| Crystal | Space group | Case | Theory | Remark | Result | expt. |
|---|---|---|---|---|---|---|
| MoSSe3W | Pmn21, No. 31 | - | PBE+D3(BJ) | - | directionally averaged hole effective mass (harmonic mean) 0.865 m_e; Voigt–Reuss–Hill shear modulus 43.74 GPa; modulus of elasticity (Hill average) 104.8 GPa; ν_H 0.198 | - |
| tetradymite (Bi2STe2) | - | ultrathin sheet, 1 layer | LDA (VWN) | - | directionally averaged hole effective mass (harmonic mean) 0.344 m_e | - |
| BaPbSn2O6 | I-42m | - | optB86b-vdW | - | directionally averaged hole effective mass (harmonic mean) 1.721 m_e | - |
| manganese disulfide | P-1, No. 2 | - | DFT-PBE | doubtful: the gap is so narrow that the bands may be inverted | directionally averaged hole effective mass (harmonic mean) 1.137 m_e | - |
| gallium telluride | R3m, No. 160 | - | SCAN | doubtful: the gap is so narrow that the bands may be inverted | directionally averaged hole effective mass (harmonic mean) 0.154 m_e | GaTe (monoclinic, C2/m): hole mass 1.34 m_e |
| GeHfO8SiZr | I-4, No. 82 | - | LAK | doubtful | directionally averaged hole effective mass (harmonic mean) 1.605 m_e | - |
| Cd3O8Sn2Zn | Pm, No. 6 | - | DFT-PBEsol | - | directionally averaged hole effective mass (harmonic mean) 2.615 m_e; highest zone-center phonon frequency of the computed cell 605.7 1/cm | - |
| BrMoTe4 | P-1, No. 2 | - | DFT (r2SCAN) | doubtful | directionally averaged hole effective mass (harmonic mean) 0.856 m_e | - |
| YSc2AlN4 | Pmm2 | - | DFT (r2SCAN) | - | directionally averaged hole effective mass (harmonic mean) 0.351 m_e | - |
| HfS4Ti | P2/m, No. 10 | ultrathin sheet, 2 layers | PBE+D3(BJ) | - | directionally averaged hole effective mass (harmonic mean) 0.200 m_e | - |
| Bi3SbSeTe5 | Cm, No. 8 | ultrathin sheet, 1 layer | r²SCAN+D3(BJ) | - | directionally averaged hole effective mass (harmonic mean) 0.485 m_e | - |
| ilmenite-type LiTaO3 | R-3 | - | DFT-PBE | - | directionally averaged hole effective mass (harmonic mean) 1.855 m_e | - |
| AlN6Sc5 | P2/m, No. 10 | - | DFT (r2SCAN) | - | directionally averaged hole effective mass (harmonic mean) 0.373 m_e | - |
| MoNbReS6 | Cm, No. 8 | ultrathin sheet, 1 layer | DFT-PBE | - | directionally averaged hole effective mass (harmonic mean) 3.490 m_e | - |
| Ba2O6PbTi | P4mm, No. 99 | - | DFT (r2SCAN) | doubtful | directionally averaged hole effective mass (harmonic mean) 1.220 m_e | - |
| Pb5S4Se | C2/m, No. 12 | - | revTPSS | doubtful | directionally averaged hole effective mass (harmonic mean) 0.138 m_e | - |
| MoSe4W | Pmma, No. 51 | ultrathin sheet, 2 layers | r²SCAN+rVV10 | - | directionally averaged hole effective mass (harmonic mean) 1.345 m_e | - |
| 3R-MoSSe | R3m | sheet, 3 layers | DFT (LDA) | - | directionally averaged hole effective mass (harmonic mean) 0.942 m_e | - |
| AlInGa2O6 | Cm | - | DFT-PBEsol | doubtful | directionally averaged hole effective mass (harmonic mean) 0.744 m_e | - |
| H2Mg4O5 | P-3m1, No. 164 | ultrathin sheet, 1 layer | PBE+D3(BJ) | - | directionally averaged hole effective mass (harmonic mean) 0.758 m_e | - |
| AlGaO6Sc2 | R3, No. 146 | - | DFT (r2SCAN) | - | directionally averaged hole effective mass (harmonic mean) 1.843 m_e | - |
| La2Y2Sc3AlO12 | P-4 | - | PBE+rVV10L | doubtful | directionally averaged hole effective mass (harmonic mean) 1.017 m_e | - |
| CdS3SeZn3 | Amm2, No. 38 | - | PBE+D3 | - | directionally averaged hole effective mass (harmonic mean) 0.337 m_e; highest zone-center phonon frequency of the computed cell 311.4 1/cm | - |
| AsS2SeTl3 | Cm, No. 8 | - | DFT-PBEsol | - | directionally averaged hole effective mass (harmonic mean) 0.622 m_e; Voigt–Reuss–Hill shear modulus 9.60 GPa; modulus of elasticity (Hill average) 25.50 GPa; highest zone-center phonon frequency of the computed cell 345.4 1/cm; ν_H 0.328; polycrystalline longitudinal elastic wave velocity v_l 2.243 km s⁻¹ | - |
| Al7GaS2Se3Te3 | Pm, No. 6 | - | PBE+D3(BJ) | - | directionally averaged hole effective mass (harmonic mean) 0.327 m_e; excess enthalpy over a mechanical mixture of Pm Ga8Te3Se3S2 and Pm Al8Te3Se3S2 -4.474 meV/atom | - |
| Hf3La4O14Ti | R-3m, No. 166 | - | PW91 | doubtful | directionally averaged hole effective mass (harmonic mean) 0.699 m_e | - |
| SnSSe | C2/m | sheet, 1 layer | PBE+D3(BJ) | - | directionally averaged hole effective mass (harmonic mean) 0.498 m_e | - |
| CoLiNaO4Ti | Cm, No. 8 | - | DFT-PBE | doubtful: the gap is so narrow that the bands may be inverted | directionally averaged hole effective mass (harmonic mean) 2.569 m_e | - |
| BrCa2Cl5Cs2 | I4/mmm, No. 139 | - | DFT-PBE | - | directionally averaged hole effective mass (harmonic mean) 1.499 m_e; Voigt–Reuss–Hill shear modulus 12.96 GPa; modulus of elasticity (Hill average) 32.80 GPa; highest zone-center phonon frequency of the computed cell 248.8 1/cm; ν_H 0.266; polycrystalline longitudinal elastic wave velocity v_l 3.690 km s⁻¹ | - |
| Zr2S3Se | - | sheet | GFN1-xTB (tight binding) | - | directionally averaged hole effective mass (harmonic mean) 0.566 m_e | - |
| beta-lithium phosphate | - | - | PBE+U | - | directionally averaged hole effective mass (harmonic mean) 3.211 m_e | - |
| Al3As4In3P2 | C222, No. 21 | - | DFT-PBE | - | directionally averaged hole effective mass (harmonic mean) 0.143 m_e | - |